First-principles data

CCSD(T)//ωB97X-D3(BJ) predicts that the gas-phase dissociative electron attachment e⁻ + SiHFCl2 → SiHFCl⁻ + Cl (remark: not checked against measurements) has a reaction threshold energy from thermochemistry at 0 K of 2.82 eV. r2SCAN predicts that In$_2$O$_3$:Y (Ia-3, 6.25% of In sites, [Y] = 1.9×10²¹ cm⁻³) (periodic array of neutral dopants, site beside 6 O, at the undoped r2SCAN lattice, site symmetry 2) (remark: not checked against measurements; another form is close in energy, and other methods may prefer it) has a mean Y nearest-neighbour bond length of 2.251 Å, a length of the shortest bond to yttrium of 2.200 Å, a max. Y NN distance of 2.300 Å, a displacement of the Y atom from its ideal lattice site of 0.00 Å, an average bond length of the replaced host atom before doping of 2.189 Å and a ⟨Δa/a⟩ expected on full cell relaxation of 0.298 %.